Simulation summary

Within PBE, a sheet of Ga2SeTe2 (on the lattice of Sb2SeTe2) is found to have an average DOS within approximately ±0.2 eV of the Fermi level of 0.673 states/eV per atom.